Q: What does DFT-HSE06 give for W substituting for Nb in Zr4NbC5 in I4/mmm (1 in 5)?
A: The DOS near EF (about ±0.4 eV) is 0.180 states/eV per atom.

Task: estimate the DFT-PBEsol result for the (110) surface of Y3AlN in Cmcm (6.8 Å film).
Answer: DOS near EF (about ±0.4 eV) 0.870 states/eV per atom

Task: estimate the HSE06+D3(BJ) result for Nb at the Ta position (NbTa) in rhombohedral Zr3TaS8 in R-3m (sublattice concentration 1/4).
Answer: DOS near EF (about ±0.4 eV) 0.259 states/eV per atom

Task: estimate the DFT (LDA) result for As substituting for Bi in Au3Sn2Bi2 in C2/m (12.5% As).
Answer: DOS near EF (about ±0.4 eV) 0.404 states/eV per atom

Q: What does DFT (LDA) give for P at the Te position (PTe) (site 3 of 3) in monoclinic ZrTe3 in P21/m (sublattice concentration 1/24)?
A: The DOS near EF (about ±0.4 eV) is 0.365 states/eV per atom.

Task: estimate the r²SCAN+D3(BJ) result for Hf at the Cu position (HfCu) in orthorhombic SrCuO2 (sublattice concentration 1/8).
Answer: DOS near EF (about ±0.4 eV) 0.287 states/eV per atom

Q: What does r²SCAN+SOC give for Ga at the In position (GaIn) in rhombohedral Sc2InSe in R-3m (sublattice concentration 1/7)?
A: The DOS near EF (about ±0.4 eV) is 0.461 states/eV per atom.

Q: What does TM give for a neutral Au vacancy defect (VAu) in hexagonal La2AuZnSi2 in P-6m2 (24 atoms/cell)?
A: The DOS near EF (about ±0.4 eV) is 0.669 states/eV per atom.

Task: estimate the AM05 result for a neutral Mo vacancy defect (Va_Mo) (site 6 of 6) in orthorhombic HfVMo14 in Cmmm (32 atoms/cell).
Answer: DOS near EF (about ±0.4 eV) 0.656 states/eV per atom

Q: What does BLYP give for α′-Ag3In in Pm-3m (remark: doubtful)?
A: The DOS near EF (about ±0.4 eV) is 0.330 states/eV per atom.

Task: estimate the r²SCAN+rVV10 result for a neutral Te vacancy (next to 2 Mo and 1 W) in W2TiMoTe8 in Pmm2 (24-atom cell).
Answer: DOS near EF (about ±0.4 eV) 0.470 states/eV per atom

Task: estimate the optB88-vdW result for tetragonal Ti4AuGa3 in P4/mmm.
Answer: DOS near EF (about ±0.4 eV) 0.807 states/eV per atom

Task: estimate the DFT-r2SCAN result for TiPtCuAl in F-43m.
Answer: DOS near EF (about ±0.4 eV) 0.397 states/eV per atom

Task: estimate the DFT-r2SCAN result for Pb at the Ti position (PbTi) (site 4 of 4) in monoclinic HfTi4NbN6 in Pm (sublattice concentration 1/8).
Answer: DOS near EF (about ±0.4 eV) 0.360 states/eV per atom

Q: What does AM05 give for tetragonal Fe4Pt3Ni7 in P4/mmm?
A: The DOS near EF (about ±0.4 eV) is 1.155 states/eV per atom, the spin polarization near the Fermi level is -41.50 % and the maximum spin magnetic moment on a single atom is 2.705 μ_B.

Task: estimate the DFT-r2SCAN result for a neutral Pt vacancy defect (VPt) (site 2 of 5) in tetragonal Mg3ScPt12 in P4/mmm (32 atoms/cell).
Answer: DOS near EF (about ±0.4 eV) 0.725 states/eV per atom

Q: What does DFT-HSE06 give for H at the N position (H_N) (site 2 of 3) in hexagonal Nb4VN5 in P-6m2 (sublattice concentration 1/20)?
A: The DOS near EF (about ±0.4 eV) is 0.164 states/eV per atom.

Q: What does DFT-PBEsol give for Pd at the Al position (PdAl) in rhombohedral Ti5Al2C3 in R-3m (sublattice concentration 1/8)?
A: The DOS near EF (about ±0.4 eV) is 0.438 states/eV per atom.

Q: What does HSE06+D3(BJ) give for Bi at the Ta position (BiTa) in 3R-TaSe2 (6.25% Bi substitution)?
A: The DOS near EF (about ±0.4 eV) is 0.337 states/eV per atom.

Task: estimate the DFT-PBEsol result for cubic ReAl12 in Im-3.
Answer: DOS near EF (about ±0.4 eV) 0.247 states/eV per atom

Q: What does HISS give for O at the B position (OB) in tetragonal W2B in I4/mcm (12.5% O substitution)?
A: The DOS near EF (about ±0.4 eV) is 0.444 states/eV per atom.

Q: What does r²SCAN+SOC give for tetragonal WPd9Zn2 in P4/mmm?
A: The DOS near EF (about ±0.4 eV) is 0.650 states/eV per atom.

Q: What does WC give for orthorhombic SnSeTe in Pnma?
A: The DOS near EF (about ±0.4 eV) is 0.282 states/eV per atom.

Task: estimate the DFT-PBEsol result for a neutral Pt vacancy defect (VPt) in orthorhombic Sc3PtC in Imma (30 atoms/cell).
Answer: DOS near EF (about ±0.4 eV) 0.865 states/eV per atom

Q: What does DFT (LDA) give for Li substituting for Au in Au2Cu13 in P-1 (1 in 4)?
A: The DOS near EF (about ±0.4 eV) is 0.286 states/eV per atom.

Q: What does DFT-PBEsol give for a neutral Hf-on-Cu antisite defect (HfCu) in tetragonal HfRh2Cu in P4/mmm (32 atoms/cell)?
A: The DOS near EF (about ±0.4 eV) is 0.504 states/eV per atom.

Task: estimate the DFT-PBEsol result for Ga at the B position (GaB) in hexagonal Ti2TaB6 in P6/mmm (sublattice concentration 1/18).
Answer: DOS near EF (about ±0.4 eV) 0.231 states/eV per atom

Q: What does DFT-PBEsol give for tetragonal ordered CaMg0.25Zn0.75 in I4/mmm?
A: The DOS near EF (about ±0.4 eV) is 0.744 states/eV per atom.

Q: What does r²SCAN+SOC give for P substituting for Te in Zr3Te in P4/mmm (1 in 8)?
A: The DOS near EF (about ±0.4 eV) is 0.833 states/eV per atom.

Task: estimate the optB88-vdW result for Nb at the Sb position (NbSb) (site 3 of 3) in hexagonal Sb2Te in P-3m1 (sublattice concentration 1/24).
Answer: DOS near EF (about ±0.4 eV) 0.341 states/eV per atom

Q: What does DFT (LDA) give for tetragonal ThAsS in P4/nmm (remark: doubtful)?
A: The DOS near EF (about ±0.4 eV) is 0.411 states/eV per atom.

Q: What does SCAN+rVV10 give for hexagonal Fe3Sn2Ge in P6/mmm (remark: not the ground state)?
A: The DOS near EF (about ±0.4 eV) is 0.541 states/eV per atom, the spin polarization near the Fermi level is -7.89 % and the maximum spin magnetic moment on a single atom is 2.510 μ_B.